[PET-MAD-S 1.6 (machine-learned potential)] BiInF6 (R-3) (remark: doubtful: it relaxed to a cell whose proportions differ from the given one's by over 8%): min. optical phonon freq. at Γ (imag. as negative) = 74.14 cm⁻¹
[GGA-PBEsol] LaAuCdSb2 (P3m1), in the unit cell of LaAuZnSb2: min. optical phonon freq. at Γ (imag. as negative) = 50.05 cm⁻¹
[HSE] Cd4Zn2Se2Te3S (P1), +2% biaxial strain in the (100) plane, other dimensions held: min. optical phonon freq. at Γ (imag. as negative) = 39.41 cm⁻¹
[r²SCAN] CdIn4P4Se (R3m): min. optical phonon freq. at Γ (imag. as negative) = 32.70 cm⁻¹, phonon thermal conductivity κ_ph in the plane normal to c at 300 K = 16.25 W/m·K, direction-averaged lattice contribution to the thermal conductivity at 300 K with every element isotopically pure = 14.01 W/m·K